{"compound": "(311)-oriented RhCo3 surface", "space_group": "Pm-3m, no. 221", "system": "film 5.4 angstroms in thickness", "method": "DFT-r2SCAN", "surface energy [J/m2]": 2.49}
{"compound": "(110)-oriented Pd4In3Al surface", "space_group": "P4/mmm, no. 123", "system": "film 4.4 angstroms in thickness", "method": "HSE12", "remark": "doubtful: it includes the strain energy of another functional's geometry", "surface energy [J/m2]": 1.06}
{"compound": "(100)-oriented ScCo4Sb2 surface", "space_group": "P4_2/mnm, no. 136", "system": "film 3.6 angstroms in thickness", "method": "DFT-HSE06", "remark": "doubtful: it includes the strain energy of another functional's geometry", "surface energy [J/m2]": 0.98}
{"compound": "ZrAgAl", "space_group": "Cmcm", "system": "(100) surface, 9.3 Å film", "method": "DFT-r2SCAN", "surface energy [J/m2]": 1.60}
{"compound": "(101)-oriented Nb4MoGe3 surface", "space_group": "I4/mcm, no. 140", "system": "film 4.5 angstroms in thickness", "method": "DFT-r2SCAN", "surface energy [J/m2]": 1.85}
{"compound": "(001)-oriented VGe surface", "space_group": "P2_13, no. 198", "system": "film 9.6 angstroms in thickness", "method": "PET-OMat-S (machine-learned potential)", "surface energy [J/m2]": 1.51}
{"compound": "Sc2MoSi2", "space_group": "P4/mbm", "system": "(100) surface, 6.7 Å film", "method": "DFT-HSE06", "remark": "doubtful: it includes the strain energy of another functional's geometry", "surface energy [J/m2]": 2.43}
{"compound": "(110)-oriented HfZrSi2 surface", "space_group": "P4/mmm, no. 123", "system": "film 8.0 angstroms in thickness", "method": "PET-OMAD-S (machine-learned potential)", "surface energy [J/m2]": 1.24}
{"compound": "CoPt2Ni", "space_group": "I4/mmm", "system": "(100) surface, 7.5 Å film", "method": "EAM (force field)", "surface energy [J/m2]": 2.51}
{"compound": "(010)-oriented ScTeSe surface", "space_group": "Cmcm, no. 63", "system": "film 7.2 angstroms in thickness", "method": "MACE-MPA-0 (machine-learned potential)", "surface energy [J/m2]": 0.49}
{"compound": "(100)-oriented HgZnSeTe surface", "space_group": "Pmn2_1, no. 31", "system": "film 6.4 angstroms in thickness", "method": "PET-OMat-S (machine-learned potential)", "surface energy [J/m2]": 0.15}
{"compound": "(110)-oriented Pt3Ni5 surface", "space_group": "P4/mmm, no. 123", "system": "film 7.5 angstroms in thickness", "method": "DFT-HSE06", "remark": "doubtful: it includes the strain energy of another functional's geometry", "surface energy [J/m2]": 1.58}